Ga<sub>2</sub>Se<sub>2</sub>Te in I4<sub>1</sub>md; GGA-PBEsol; static dielectric constant 10.1
Al<sub>5</sub>Cu<sub>2</sub>Ru<sub>3</sub> in P4/mmm; GGA-PBEsol; density of states within about 0.2 eV of the Fermi level 0.514 states/eV per atom; shear modulus (Hill average) 94.70 GPa; Young's modulus (Hill average) 240.7 GPa; elastic constant C11 272.8 GPa; elastic constant C12 138.1 GPa; elastic constant C13 124.0 GPa
Sc3NiGa2Al3 in P-62m; SCAN; volume 16.9 Å³ per atom
TaScSr<sub>2</sub>O<sub>6</sub> in P4/mmm; SOGGA; lowest optical phonon at the zone centre (negative if imaginary) -137.6 cm⁻¹; mean electronic relative permittivity 4.831; long-wavelength refractive index (mean over directions) 2.198; birefringence (extraordinary less ordinary index) 0.017
Cu3N in Pm-3m, +1.5% biaxial strain in the (001) plane; HSE; density 5.965 g/cm³; mean distance to the nearest neighbour 1.917 Å; shortest distance from N to its first shell of neighbours 1.897 Å; longest distance from N to its first shell of neighbours 1.938 Å; strain normal to the (001) plane -0.652 % [lab value: unstrained Cu3N (Pm-3m): density = 5.84 g/cm³ (298 K)]
La3HfSc2Ga6 in Cmmm; HISS (remark: doubtful: the cell and its end members may not have kept one structure); energy of mixing from LaScGa2 and LaHfGa2 in the P4/mmm structure -2.311 meV/atom
yttrium monoaluminate in R-3c, +2.4% biaxial strain in the (0001) plane, other dimensions held; GGA-PBEsol; calculated smallest direct gap 4.745 eV
AlGa2P3Ge3S3 in P31m; rVV10; volume 22.6 Å³ per atom
ordered In<sub>0.5</sub>Al<sub>0.5</sub>Ge in P4/mmm; HSE; density of states within about 0.2 eV of the Fermi level 0.355 states/eV per atom; mean Fermi velocity 11.53 10⁵ m/s
ScBrI2 in C2/m; HSE06+D3; density 4.308 g/cm³; mean distance to the nearest neighbour 2.766 Å; lattice constant a 13.45 Å; lattice constant b 5.743 Å; lattice constant c 7.989 Å; β of the conventional cell 108.9 °
Al<sub>4</sub>CuIr in C2/m; HSE; lowest optical phonon at the zone centre (negative if imaginary) 104.4 cm⁻¹
CoMn<sub>2</sub>Ge in F-43m; PBEsol+SOC (remark: doubtful); density of states within about 0.2 eV of the Fermi level 1.041 states/eV per atom; largest spin moment on one atom 3.131 μB; largest orbital moment on one atom, in size 0.054 μB
In4AlAs3Sb2 in Imm2; GGA-PBEsol (remark: without LO-TO splitting); highest zone-center phonon frequency 320 cm⁻¹
ScLa<sub>4</sub> in I4/m; GGA-PBEsol; resistivity times mean free path, ρλ (in the basal plane) 15.21 10⁻¹⁶ Ω m²; resistivity times mean free path, ρλ (along c) 10.65 10⁻¹⁶ Ω m²; Poisson's ratio (Hill average) 0.244; longitudinal speed of sound in a polycrystal 3.011 km/s; transverse speed of sound in a polycrystal 1.752 km/s; elastic Debye temperature 183.1 K
ZrSi<sub>4</sub>C<sub>5</sub> in P3m1; GFN1-xTB (tight binding); elastic constant C44 -31.09 GPa
stannous iodide in P3m1, on the lattice of PbI2; DFT-LDA; lowest optical phonon at the zone centre (negative if imaginary) 14.43 cm⁻¹